DFT results

Crystal  Symmetry  Method  Unit-cell parameter a [Å]  Lattice parameter b [Å]  Unit cell dimension c [Å]
orthorhombic PbSnSSe  Pmm2  DFT-r2SCAN  4.205  6.000  4.408